Simulation summary

Formula & Symmetry & Theory & Result \\
\hline
KBa$_{2}$O$_{6}$I & Fm$\bar{3}$m & WC & Poisson's ratio (Hill average) 0.318; longitudinal speed of sound in a polycrystal 4.764 km/s; transverse speed of sound in a polycrystal 2.464 km/s; elastic Debye temperature 324.7 K \\
NbPt$_{2}$ & Fd$\bar{3}$m & HSE12 & Poisson's ratio (Hill average) 0.327; longitudinal speed of sound in a polycrystal 5.029 km/s; transverse speed of sound in a polycrystal 2.547 km/s; elastic Debye temperature 335.7 K \\
MgAu$_{2}$Ga & Fm$\bar{3}$m & DFT (PBEsol) & Poisson's ratio (Hill average) 0.434 \\
Sc$_{3}$GeN & Pm$\bar{3}$m & HSE12 & Poisson's ratio (Hill average) 0.209; longitudinal speed of sound in a polycrystal 7.452 km/s; transverse speed of sound in a polycrystal 4.520 km/s; elastic Debye temperature 586.7 K \\
GdCoGe$_{3}$ & Pmn2$_{1}$ & r2SCAN meta-GGA & Poisson's ratio (Hill average) 0.250; longitudinal speed of sound in a polycrystal 4.777 km/s; transverse speed of sound in a polycrystal 2.759 km/s; elastic Debye temperature 347.2 K \\
FeCu & P4/mmm & DFT (PBEsol) & Poisson's ratio (Hill average) 0.338; longitudinal speed of sound in a polycrystal 5.367 km/s; transverse speed of sound in a polycrystal 2.657 km/s; elastic Debye temperature 395.9 K \\
Ca$_{6}$Sc$_{2}$O & Fm$\bar{3}$m & DFT (PBEsol) & Poisson's ratio (Hill average) 0.353 \\
Li3TaO4 & I-43m & DFT (PBEsol) & Poisson's ratio (Hill average) 0.239; longitudinal speed of sound in a polycrystal 5.624 km/s; transverse speed of sound in a polycrystal 3.292 km/s; elastic Debye temperature 517.9 K \\
Ba$_{4}$Pd & Pm$\bar{3}$m & r2SCAN meta-GGA & Poisson's ratio (Hill average) 0.263; longitudinal speed of sound in a polycrystal 2.501 km/s; transverse speed of sound in a polycrystal 1.418 km/s; elastic Debye temperature 124.7 K \\
HfVF$_{6}$ & Fm$\bar{3}$m & r2SCAN meta-GGA & Poisson's ratio (Hill average) 0.318 \\
Mn$_{2}$O$_{3}$ & Ia$\bar{3}$ & DFT (PBEsol) & Poisson's ratio (Hill average) 0.340; longitudinal speed of sound in a polycrystal 7.414 km/s; transverse speed of sound in a polycrystal 3.647 km/s; elastic Debye temperature 560.4 K \\
Sr4In6O12S & I-43m & r2SCAN meta-GGA & Poisson's ratio (Hill average) 0.411; longitudinal speed of sound in a polycrystal 4.513 km/s; transverse speed of sound in a polycrystal 1.750 km/s; elastic Debye temperature 209.5 K \\
V$_{2}$CrFe & Fm$\bar{3}$m & HSE06 hybrid DFT & Poisson's ratio (Hill average) 0.269; longitudinal speed of sound in a polycrystal 7.750 km/s; transverse speed of sound in a polycrystal 4.359 km/s; elastic Debye temperature 637.8 K \\
Ba$_{4}$AsTe$_{3}$ & Pm$\bar{3}$m & DFT (PBEsol) & Poisson's ratio (Hill average) 0.293; longitudinal speed of sound in a polycrystal 3.228 km/s; transverse speed of sound in a polycrystal 1.747 km/s; elastic Debye temperature 169.1 K \\
LiHfRhGe & F-43m & WC & Poisson's ratio (Hill average) 0.302; longitudinal speed of sound in a polycrystal 4.894 km/s; transverse speed of sound in a polycrystal 2.604 km/s; elastic Debye temperature 352.9 K \\
BaIn$_{3}$ & Pm$\bar{3}$m & r2SCAN meta-GGA & Poisson's ratio (Hill average) 0.230; longitudinal speed of sound in a polycrystal 3.134 km/s; transverse speed of sound in a polycrystal 1.855 km/s; elastic Debye temperature 194.4 K \\
gadolinium aluminum garnet (Gd$_{3}$Al$_{5}$O$_{12}$) & - & r2SCAN meta-GGA & Poisson's ratio (Hill average) 0.254; longitudinal speed of sound in a polycrystal 7.429 km/s; transverse speed of sound in a polycrystal 4.266 km/s; elastic Debye temperature 632.5 K \\
FePt$_{2}$Ga & P4/mmm & DFT (PBEsol) & Poisson's ratio (Hill average) 0.348; longitudinal speed of sound in a polycrystal 4.548 km/s; transverse speed of sound in a polycrystal 2.195 km/s; elastic Debye temperature 305.0 K \\
sodalite-type Sr$_{4}$Al$_{6}$O$_{12}$S & - & r2SCAN meta-GGA & Poisson's ratio (Hill average) 0.337; longitudinal speed of sound in a polycrystal 6.612 km/s; transverse speed of sound in a polycrystal 3.279 km/s; elastic Debye temperature 423.1 K \\
cubic Sr2NbIrO6 & Fm-3m, #225 & DFT (PBEsol) & Poisson's ratio (Hill average) 0.328; longitudinal speed of sound in a polycrystal 6.367 km/s; transverse speed of sound in a polycrystal 3.219 km/s; elastic Debye temperature 462.9 K \\
ordered Zn$_{0.25}$Cd$_{0.75}$Te & Pm$\bar{3}$m & HSE06 hybrid DFT & Poisson's ratio (Hill average) 0.325; longitudinal speed of sound in a polycrystal 3.437 km/s; transverse speed of sound in a polycrystal 1.750 km/s; elastic Debye temperature 194.4 K \\
Ba2Zn2Ge & C2/c & DFT (PBEsol) & Poisson's ratio (Hill average) 0.343; longitudinal speed of sound in a polycrystal 2.849 km/s; transverse speed of sound in a polycrystal 1.394 km/s; elastic Debye temperature 154.8 K \\
NbNi$_{2}$ & Fd$\bar{3}$m & r2SCAN meta-GGA & Poisson's ratio (Hill average) 0.319; longitudinal speed of sound in a polycrystal 6.191 km/s; transverse speed of sound in a polycrystal 3.192 km/s; elastic Debye temperature 456.0 K \\
Fe$_{4}$PtPdNi$_{2}$ & Cmmm & r2SCAN+rVV10 & Poisson's ratio (Hill average) 0.326; longitudinal speed of sound in a polycrystal 5.344 km/s; transverse speed of sound in a polycrystal 2.713 km/s; elastic Debye temperature 390.9 K \\